First-principles data

tetragonal V$_{3}$PdCu (I4mm, No. 107) by PET-OMat-S (machine-learned potential) (remark: without LO-TO splitting) => top zone-centre optical mode 299 cm^-1
TaTiCo3Al3 (Pmm2) by r2SCAN (remark: without LO-TO splitting) => top zone-centre optical mode 403 cm^-1
rhombohedral IrCu$_{5}$ (R32, No. 155) by PET-OMat-S (machine-learned potential) (remark: without LO-TO splitting) => top zone-centre optical mode 239 cm^-1
trigonal Cd$_{5}$HgS$_{5}$Te (P3m1, No. 156) by Stillinger-Weber (force field) (remark: without LO-TO splitting) => top zone-centre optical mode 370 cm^-1
orthorhombic TaW$_{2}$B$_{4}$ (Immm, No. 71) by PET-MAD-S 1.6 (machine-learned potential) (remark: without LO-TO splitting) => top zone-centre optical mode 742 cm^-1
tetragonal Li$_{4}$UO$_{5}$ (I4/m, No. 87), biaxially strained by +0.75% in the (001) plane by PBEsol (remark: without LO-TO splitting) => top zone-centre optical mode 700 cm^-1
MnGeSb2O8 (Cmmm) by SevenNet-l3i5 (machine-learned potential) (remark: not the ground state; without LO-TO splitting) => top zone-centre optical mode 691 cm^-1
orthorhombic YSeCl (Pmmn, No. 59) by rev-vdW-DF2 (remark: without LO-TO splitting) => top zone-centre optical mode 257 cm^-1
cubic Cr$_{6}$InP (Pm$\bar{3}$, No. 200) by HSE06 (remark: without LO-TO splitting) => top zone-centre optical mode 366 cm^-1
rhombohedral HgAsP (R3m, No. 160) by PBEsol (remark: without LO-TO splitting) => top zone-centre optical mode 414 cm^-1
Cd3Y4Fe2 (P2/m) by MACE-MPA-0 (machine-learned potential) (remark: without LO-TO splitting) => top zone-centre optical mode 258 cm^-1
trigonal Ba$_{2}$SrAl$_{2}$SnSe$_{9}$ (P$\bar{3}$m1, No. 164) by MACE-MPA-0 (machine-learned potential) (remark: without LO-TO splitting) => top zone-centre optical mode 262 cm^-1
tetragonal MnNi$_{6}$Cd (P4/mmm, No. 123) by SevenNet-l3i5 (machine-learned potential) (remark: without LO-TO splitting) => top zone-centre optical mode 256 cm^-1
orthorhombic TaNi$_{2}$B$_{4}$ (Immm, No. 71) by SevenNet-0 (machine-learned potential) (remark: without LO-TO splitting) => top zone-centre optical mode 768 cm^-1
Y2PtZn (P4/mmm) by HSE06 (remark: without LO-TO splitting) => top zone-centre optical mode 192 cm^-1
trigonal Nb$_{2}$C (niobium hemicarbide) (P$\bar{3}$m1, No. 164) by SevenNet-l3i5 (machine-learned potential) (remark: without LO-TO splitting) => top zone-centre optical mode 615 cm^-1
triclinic C$_{4}$H$_{10}$Br$_{2}$CuN$_{10}$ (P$\bar{1}$, No. 2) by rVV10 (remark: without LO-TO splitting) => top zone-centre optical mode 3373 cm^-1
monoclinic Zr$_{2}$TaC$_{2}$ (C2/c, No. 15) by PBEsol (remark: without LO-TO splitting) => top zone-centre optical mode 663 cm^-1
monoclinic CuSnGeO$_{5}$ (C2/c, No. 15) by SevenNet-l3i5 (machine-learned potential) (remark: without LO-TO splitting) => top zone-centre optical mode 769 cm^-1
AuCuS (Cmcm) by PET-MAD-S 1.6 (machine-learned potential) (remark: without LO-TO splitting) => top zone-centre optical mode 351 cm^-1
triclinic In$_{4}$Ta$_{2}$O$_{11}$ (P$\bar{1}$, No. 2) by SevenNet-0 (machine-learned potential) (remark: without LO-TO splitting) => top zone-centre optical mode 843 cm^-1
trigonal HgMg$_{5}$Se$_{4}$Te$_{2}$ (P3m1, No. 156) by PET-OMat-S (machine-learned potential) (remark: without LO-TO splitting) => top zone-centre optical mode 301 cm^-1
rhombohedral Li$_{2}$Ni$_{3}$As (R$\bar{3}$m, No. 166) by PET-OMat-S (machine-learned potential) (remark: without LO-TO splitting) => top zone-centre optical mode 378 cm^-1
rhombohedral CS$_{14}$ (R$\bar{3}$m, No. 166) by LDA (remark: without LO-TO splitting) => top zone-centre optical mode 1532 cm^-1